Crystal	Case	Method	Remark	Nuclear quadrupole coupling constant C_Q of ⁷¹Ga [MHz]
indium gallium oxide (amorphous, 1 In per 5 Ga)	Ga atom (bonded to 4 O at 1.81 to 1.87 Å), defect-free, quenched sample 4	r2SCAN with semicore states	such values missed their lab check; a learned potential made the glass	10.4